DFT results

[HSE06 hybrid DFT] tetragonal Ba2O2Se2Zr (#139): calculated energy band gap = 2.6 eV
[r2SCAN+D3(BJ)] tetragonal CdPbSeTe (#129): calculated energy band gap = 0.3 eV
[r2SCAN meta-GGA] NiBr3 (R-3c): density of electronic states g(E) within roughly 0.2 eV on either side of the Fermi level = 0.819 states/eV per atom
[mBEEF] tetragonal Ir-Pt-Cu compound Ir2PtCu (#123): heat of formation = 0.2 eV atom⁻¹
[DFT (PBEsol)] tetragonal neodymium iron cobalt oxide Nd2FeCoO6 (#123), pressure: 5 GPa: magnetization M = 1.0 μB per atom
[DFT (PBEsol)] MoRhCo (P21/m): B_0 = 291 GPa
[r2SCAN+D3(BJ)] C22H24Se4 (P-1), on the lattice of C22H24S4: hole effective mass (harmonic mean over directions) = 1.611 mₑ
[r2SCAN+D3(BJ)] C4H4As8 (P21/c), at 4 GPa: mean atomic volume = 15 Å³ per atom
[MACE-MPA-0 (machine-learned potential)] Zr4Ti2TaBi (Amm2): heat of formation = 0.0 eV atom⁻¹
[DFT (PBEsol)] tetragonal Ru-Co-Ni-Al compound RuCo2NiAl4 (#123): B_0 = 192 GPa
[DFT (PBEsol)] MnAu4Mg3 (I4/mmm), +1.5% biaxial strain in the (001) plane: magnetization M = 0.5 μB per atom
[TASK] triclinic C20H10N2 (#2): electron effective mass = 3.44 mₑ
[rVV10] InTe2 (P-3m1): mean atomic volume = 32 Å³ per atom
[PET-OMat-S (machine-learned potential)] tetragonal Ba4CdSn8TlZn6 (#121): mean atomic volume = 28 Å³ per atom
[DFT (PBEsol)] monoclinic Fe-Ir-Rh-Pt compound Fe2IrRh3Pt3 (#8), (010) biaxial strain, ε = +1.5% (remark: not the ground state): mean atomic volume = 14 Å³ per atom
[DFT (PBEsol)] Ca5P8 (C2/m): calculated energy band gap = 1.0 eV